{"compound": "Ba4Co3O7", "space_group": "I-43m", "method": "a learned potential", "height above the crystal of the lowest other structure that a search finds, as a learned potential, and not DFT, relaxes both [meV per atom]": -82}
{"compound": "Cs₂AgCl₄", "space_group": "Cmce", "method": "a learned potential", "height above the crystal of the lowest other structure that a search finds, as a learned potential, and not DFT, relaxes both [meV per atom]": 6}